Simulation summary

- wurtzite AlN with Mg on an Al site and O on an N site, paired, at the 180° domain wall on (10-10), zigzag IDB*, q = 0, defect sites (0.333, 0.667, 0) and (-0.333, 0.333, 0) in the nonpolar parent cell, 1 defect per 185 Å²: PBEsol on r2SCAN+rVV10 geometries (remark: not checked against measurements) domain-wall binding energy of the defect (positive = bound) 0.214 eV, abs(ΔE) between the two domains 0.000 eV
- Gd dopant on the Hf site at the 180° (110) domain wall in orthorhombic Pca2_1 HfO2, reversed tetragonal distortion with in-register polar layers, q = -1, site (0, 0, 0) of the nonpolar parent cell, 73 Å² of wall per defect: r2SCAN+rVV10 (remark: not checked against measurements; uncorrected for its images' field, which can attract the wall) domain-wall binding energy of the defect (positive = bound) 0.057 eV, abs(ΔE) between the two domains 0.001 eV
- proton bound to O at the head-to-tail 90° domain wall on (101) in tetragonal PbTiO3, one defect per 89 Å² of domain wall, in charge state +1, at reduced coordinates (0, 0.5, 0.5) of the nonpolar parent cell: HSE06 on r2SCAN+rVV10 geometries (remark: not checked against measurements; the periodic cell distorts the wall's potential step; uncorrected for its images' field, which can attract the wall) domain-wall binding energy of the defect (positive = bound) 0.061 eV, abs(ΔE) between the two domains 0.050 eV
- La dopant on the Hf site at the 180° (010) domain wall in orthorhombic Pca2_1 HfO2, same tetragonal pattern either side, aligned polar layers, biaxial strain of +1% across the polar axis, charge state -1, defect position (0, 0, 0) relative to the non-polar parent cell, one defect per 53 Å² of wall: r2SCAN on r2SCAN+rVV10 geometries (remark: not checked against measurements; uncorrected for its images' field, which can attract the wall) domain-wall binding energy of the defect (positive = bound) 0.214 eV, abs(ΔE) between the two domains 0.001 eV
- N in place of O at the 180° domain wall on (010) in polar orthorhombic (Pca21) ZrO2, with the tetragonal pattern kept and the polar layers in register, charge -1, defect at (0.25, 0.75, 0.25) of the non-polar parent's cell, 3-fold O site, one defect per 54 Å² of wall: r2SCAN on r2SCAN+rVV10 geometries (remark: not checked against measurements; the wall slides freely from some places; uncorrected for its images' field, which can attract the wall) domain-wall binding energy of the defect (positive = bound) 0.354 eV